Simulation summary

Calculations on the (11-23) surface of Zr3O (space group R-3c) (ending in O over 3 Zr) with r2SCAN yield an electron work function of 3.61 eV.

Calculations on the (0 0 1) facet of GeIn2Se (space group #122) (outermost layer a half layer of In, subsurface GeSe) with r2SCAN+rVV10 yield a shift of the outer In atoms toward the vacuum, relative to the slab midplane of -1.25 Å.